DFT results

DFT-LDA run on monoclinic Cs2KRbTe6 (No. 8) (remark: doubtful: it includes the strain energy of another functional's geometry) finished: energy of mixing from CsRbTe3 and CsKTe3 in the Cmc21 structure = 0.635 meV/atom